Computed values

Crystal & Symmetry & Functional & Remark & Magnetic moment per atom [μ_B/atom] \\
\hline
Mo₂Si₂N₅ & R3m, rhombohedral & r²SCAN & - & 0.00 \\
post-aragonite barium carbonate & - & r²SCAN & - & 0.00 \\
CaLu2O4 & R-3m & r²SCAN & - & 0.00 \\
MgKGeSe₃ & Cm, monoclinic & GGA-PBE & - & 0.00 \\
Sn₄AuCs₅ & P4̄m2, tetragonal & r²SCAN & - & 0.00 \\
FeGaCrO6 & I212121 & GGA-PBE & - & 0.00 \\
Na5Tl2Bi & R3m & r²SCAN & - & 0.00 \\
Li3Sr4H12 & Im-3m & r²SCAN & - & 0.00 \\
CuHo₂Ge₄O₁₂ & P1̄, triclinic & r²SCAN & 4f moments left out; the magnetic order is undecided & 0.05 \\
potassium permanganate & I4₁/a, tetragonal & r²SCAN & - & 0.00 \\
Dy3Mg13 & Im-3m & GGA-PBE & 4f moments left out & 0.00 \\
Sn₃NiK₂As₄ & P3̄m1, trigonal & r²SCAN & - & 0.00 \\
Bi₃O₄HS & C2/m, monoclinic & r²SCAN+rVV10 & - & 0.00 \\
Fe₃Ba₂O₇ & R3m, rhombohedral & r²SCAN+U & - & 0.00 \\
IrTiNa₂O₆ & P2₁/c, monoclinic & r²SCAN & - & 0.00 \\
CrSO₄F & P4/n, tetragonal & r²SCAN+U & - & 0.00 \\